Simulation summary

Compound	Space group	System	Method	Remark	Calculated band gap Eg [eV]
tetragonal Hf2PdCu2	P4/mbm	-	HSE	-	0.00
trigonal ScAgSe2	P-3m1	(10-10) face, t_film = 13.4 Å	HSE	-	1.81
orthorhombic SiSn	Fmmm	(001) face, H-terminated 21.9 Å slab	HSE	doubtful	0.23
monoclinic Sr5Ga2	C2/c	-	SCAN+rVV10	-	0.00
BaScAuSe3	P21/m	(010) surface, 8.1 Å film	HSE	-	2.54
monoclinic CdSbI	P2_1/m	free-standing 2D crystal, number of layers: 1	HISS+SOC	-	1.19
monoclinic Zn2GeTe4	C2	-	GGA-PBEsol	doubtful: the gap is so narrow that the bands may be crossed or inverted	0.13
W4Cr5	I4/mmm	-	r2SCAN+rVV10	-	0.00
rhombohedral SnGe3Se3Te	R3m	(11-20) face, t_film = 10.1 Å	HISS+SOC	-	1.24
orthorhombic In2Ga3AsSb4	Imm2	-	HSE	-	0.34
tetragonal EuFCl	P4/nmm	(100) face, t_film = 6.0 Å	HSE	-	2.58
orthorhombic HfZrGe2	Pmc2_1	-	v2-sregTM	-	0.00